Computed values

Compound  Symmetry  Functional  Remark  Result
SiTeSe  C2/m  r2SCAN+rVV10  -  average Bader volume of Si 12.5 Å³; average Bader volume of Te 41.6 Å³; average Bader volume of Se 34.3 Å³
orthorhombic Al4 Nb3 Ti1  #31  r²SCAN  -  number of electrons in occupied 3d states per Ti atom 2.8; mean energy of the filled titanium 3d states measured from the Fermi level -1.62 eV; number of electrons in occupied 4d states per Nb atom 4.4; mean energy of the filled niobium 4d states measured from the Fermi level -1.88 eV; number of electrons in occupied 3p states per Al atom 2.2; mean energy of the filled aluminum 3p states measured from the Fermi level -3.18 eV
rhombohedral F12 Pb1 Rb2 Rh3  #166  r²SCAN  -  density of states at the Fermi level with spin-orbit coupling 0.22 per eV per atom
hexagonal As2 Cu1 K4 Rb1  #194  r2SCAN+rVV10  -  m_e* (∥ ab) 0.30 m₀; electron effective mass along c 0.19 m₀
monoclinic Ca3 Pd7 Si4  #12  r²SCAN  -  Ca-3d N(E_F) per eV per Ca atom 0.30; Pd-4d N(E_F) per eV per Pd atom 0.24; Si-3p N(E_F) per eV per Si atom 0.63
cubic CaHfF6  -  r²SCAN  -  number of electrons in occupied 5d states per Hf atom 1.4; occupied Hf 5d band centre relative to the VBM -1.97 eV; number of electrons in occupied 2p states per F atom 5.6; occupied F 2p band centre relative to the VBM -1.04 eV
triclinic F2 Mg1 Mn1 O8 P2 V1  #1  r2SCAN+U  -  stiffness coefficient c45 7.1 GPa; stiffness coefficient c46 -9.7 GPa; stiffness coefficient c56 -11.1 GPa
monoclinic As1 P1 Rh1  #14  r²SCAN  -  compression modulus 163 GPa
tetragonal Ir1 Ni1 Sn2 Sr1  #119  r²SCAN  -  plasma frequency ω_p 3.95 eV; rms electron group velocity at E_F 4.86 ×10⁵ m/s; interconnect figure of merit ρλ 17.0 ×10⁻¹⁶ Ω m²; lowest free-carrier plasma energy 3.91 eV; largest principal value of ω_p 4.02 eV; ρ × λ (best axis) 16.1 ×10⁻¹⁶ Ω m²
orthorhombic K1 Sb1 Tl2  #63  r2SCAN+rVV10  -  average Bader volume of K 22.7 Å³; average Bader volume of Tl 36.4 Å³; average Bader volume of Sb 39.3 Å³
monoclinic Sn5 Sr1 Te6  #12  r2SCAN+rVV10  -  stiffness coefficient c46 22.3 GPa
orthorhombic Au1 V3  #65  r²SCAN  With all its spins parallel, the crystal lies 20 meV per spin above this order in r2SCAN, which is far less than in the model. So its spins don't follow the model, and none of these values can be relied on  Weiss constant θ -605 K
tetragonal Ca1 Ce2 F4 S2  #139  r2SCAN shifted to the HSE06 gap  -  calculated absorption threshold measured from the band-gap energy 0.00 eV; direct absorption edge (α = 10 μm⁻¹) 4.67 eV; α at 589 nm (direct transitions only) 0.00 per μm; η_max of an ideal 0.5 μm thick solar cell (direct transitions only) 17.9 %
NaTl2SrBr5  Cmc21  r2SCAN+rVV10  -  average Bader volume of Na 9.8 Å³; average Bader volume of Tl 32.6 Å³; average Bader volume of Sr 19.5 Å³; average Bader volume of Br 40.5 Å³
monoclinic Fe1 Li4 O6 Sb1  #5  r2SCAN+U  -  m_e*[010] 16 m₀; m_e* (16° from [100]) 31 m₀
rhombohedral Ag1 Br6 La1 Li2  #146  r2SCAN+rVV10  -  ⟨q_Bader⟩(Li) 0.91 e; ⟨q_Bader⟩(Ag) 0.55 e; ⟨q_Bader⟩(La) 2.02 e; ⟨q_Bader⟩(Br) -0.73 e